First-principles data

crystal; symmetry; case; theory; remark; smallest-magnitude principal value of the ²⁷Al hyperfine tensor [MHz]; ²⁷Al principal hyperfine constant Aii (middle in magnitude) [MHz]; aluminum-27 A-tensor principal value with the largest magnitude [MHz]
wurtzite aluminum nitride; P6₃mc; Mg_{Al}-B_{Al} pair, charge +1, spin 1, about Cs symmetry, nucleus: Al with 4 N at 1.87 to 1.91 Å, 6.03 Å from the atom with the most spin; DFT-HSE06; the isotropic part lacks core polarization; -11.6; -13.8; -14.3
sapphire (alumina); -; F_{O}-C_{Al} pair, charge +1, spin 1/2, about C1 symmetry, nucleus: Al with 6 O at 1.77 to 2.15 Å, 3.12 Å from the atom with the most spin; DFT-HSE06; the isotropic part lacks core polarization; 13.5; 13.8; 18.0